DFT results

crystal & symmetry & case & method & remark & formation enthalpy [eV] \\
\hline
In$_{8}$RhSc$_{2}$ & P4/mmm & neutral vacancy on the indium sublattice ($\mathrm{V_{In}}$) (site 2 of 3), 33-atom cell, from the pure elements & SCAN+rVV10 & doubtful: it includes the strain energy of another functional's geometry & 1.02 \\
Sr3SbBr3 & Pm-3m & neutral Sr vacancy, 28-atom cell, from the pure elements & vdW-DF-cx & - & 4.80 \\
Ga$_{4}$InAs$_{2}$Sb$_{3}$ & Cm & neutral gallium-on-arsenic antisite ($\mathrm{Ga_{As}}$), 30-atom cell, from the pure elements & PET-OMAD-S (machine-learned potential) & - & 1.45 \\
rhombohedral aluminium chloride & R$\bar{3}$ & Li$_{i}^{0}$, 32-atom host supercell, Al-rich regime & rVV10 & doubtful & 0.49 \\
VNb$_{4}$C$_{2}$N$_{3}$ & Amm2 & neutral vacancy on the vanadium sublattice ($\mathrm{v_{V}}$), 50-atom cell, from the pure elements & r2SCAN+SOC & doubtful: it includes the strain energy of another functional's geometry & 4.56 \\
Ga$_{3}$AuSc$_{4}$ & Pmm2 & neutral native scandium interstitial ($\mathrm{Sc_{i}}$), 32-atom cell, from the pure elements & HSE & doubtful: it includes the strain energy of another functional's geometry & 3.27 \\
SnHfS$_{2}$Te$_{2}$ & P3m1 & neutral vacancy on the tin sublattice ($\mathrm{V_{Sn}}$) (next to 6 S), 36-atom cell, from the pure elements & PET-MAD-S 1.6 (machine-learned potential) & doubtful: it includes the strain energy of another functional's geometry & 6.59 \\
Ti6N2O & P-31m & neutral N vacancy, 27-atom cell, from the pure elements & PET-OMAD-S (machine-learned potential) & - & 4.42 \\
ZnAgPd$_{2}$ & Fm$\bar{3}$m & neutral silver-on-palladium antisite ($\mathrm{Ag_{Pd}}$), 32-atom cell, from the pure elements & GGA-PBEsol & - & 0.68 \\
In$_{2}$Ba$_{4}$O & P2$_{1}$/m & neutral vacancy on the oxygen sublattice ($\mathrm{V_{O}}$), 28-atom cell, from the pure elements & r²SCAN & - & 5.75 \\
VWGeSi3 & Amm2 & neutral Ge-on-Si antisite (next to 3 Ge, 2 Si, 2 V and 3 W), 36-atom cell, from the pure elements & GGA-PBEsol & - & 0.61 \\
Ga$_{2}$In$_{2}$BAs$_{5}$ & Cm & neutral native indium interstitial ($\mathrm{In_{i}}$), 50-atom cell, from the pure elements & optPBE-vdW & doubtful: it includes the strain energy of another functional's geometry & 2.18 \\